r2SCAN run on Eu2HoTaO6 (space group P2_1/c) finished: M_tot (excl. Ho 4f) = 0.00 μB per formula unit
r2SCAN+rVV10 run on Cs2CeHoSe4 (space group P-3m1) finished: M_tot (excl. Ho 4f) = 1 μB per formula unit, magnetization excluding the Ho 4f moments = 0.044 T